Crystal, Space group, System, Functional, Remark, Result
single Nb-for-Ni substitution 1.4 Å under the terminating Al plane of NiAl(100), -, -, r2SCAN+rVV10 on rescaled rev-vdW-DF2 geometries, "the same calculation in rev-vdW-DF2 missed its lab check on pure metals; metastable, as a structure with a displaced host atom lies lower", segregation energy E_seg with respect to the same type of site at a depth of 4.3 Å (negative if this site is favoured) -1.09 eV
hexagonal SiC, P6_3mc, "oxygen occupying the carbon site at a single Shockley fault with (3,1) stacking on the (0001) plane, 4H polytype, Zhdanov numbers counted towards the Si face, charge 0", r2SCAN (VASP), not checked against measurements; a lower structure may be missing, "segregation energy E_seg from a cubic site in the bulk to the site nearest the stacking-fault plane (negative values indicate attraction) -0.019 eV; E_seg at the lowest-energy site near the fault (referenced to the cubic site in the bulk, negative means bound) -0.136 eV"
Ag, Fm-3m, Te on Ag's site at the coherent twin boundary on (111), PBEsol on rescaled r2SCAN geometries (VASP), not checked against measurements, segregation energy at the site closest to the fault plane (negative = bound) -0.047 eV
InAs, F-43m, "interstitial Cu at the coherent twin boundary on (111), a rotation twin, charge +1", HSE06 on r2SCAN geometries, not checked against measurements, "minimum segregation energy over sites in the planar fault, for the side of the polar fault on which the defect has the lower energy, negative if bound to the fault 0.001 eV"
cubic Au, Fm-3m, "W solute atom at an Au lattice site, coherent TB on (111),", PBEsol on r2SCAN geometries, not checked against measurements; this method finds another magnetic state, "segregation energy at the site closest to the fault plane (negative = bound) 0.091 eV; minimum segregation energy among sites near the fault, negative if attractive 0.051 eV"
Si-terminated (021) surface of C49-TiSi2 containing one Sb-on-Ti point defect at a depth of 1.3 Å, -, "axes a < c < b, Sb relaxes off the site", RPBE on rescaled rev-vdW-DF2 geometries, "the same calculation in rev-vdW-DF2 missed its lab check on pure metals; the real surface would probably be partly covered by its own adatoms; reference state: metastable, as a structure with a displaced host atom lies over 1 eV lower", segregation energy E_seg with respect to the same type of site at a depth of 4.5 Å (negative if this site is favoured) -3.26 eV
hexagonal Ti, P6_3/mmc, substitutional As solute on the Ti site at the (0001) deformation fault (I2), RPBE on r2SCAN geometries, not checked against measurements; the reference site may not be converged, segregation energy at the site closest to the fault plane (negative = bound) -0.360 eV
cubic ZnS, F-43m, "substitutional N on the S site at the (111) intrinsic stacking fault, charge -1", r2SCAN, not checked against measurements, "dopant segregation energy at the site closest to the fault plane, taken from the side of the polar fault with the lower dopant energy, negative values meaning segregation is favored 0.035 eV; dopant segregation energy at the most favorable site near the fault, taken from the side of the polar fault with the lower dopant energy, negative values meaning segregation is favored 0.009 eV"